According to r2SCAN, Fe2ZnAl3 [P4/mmm] has a reflection dip wavelength λ_dip of 480 nm and a reflectance R(λ_dip) of 45 %. According to r2SCAN, hexagonal intermetallic Mg6PdSn2 [P-62m, hexagonal] has a reflection dip wavelength λ_dip of 470 nm and a reflectance R(λ_dip) of 64 %. At the r2SCAN level, Cr3GaC2 [P63/mmc] shows a reflection dip wavelength λ_dip of 390 nm and a reflectance R(λ_dip) of 43 %. At the r2SCAN level, HfZrNi4Ga2 [P-6m2] shows a reflection dip wavelength λ_dip of 610 nm and a reflectance R(λ_dip) of 39 %.